Crystal, Space group, Case, Theory, Atomic volume [Å3/atom]
WMoAs2Br2, P3m1, +2% biaxial strain in the (0001) plane, rev-vdW-DF2, 21.0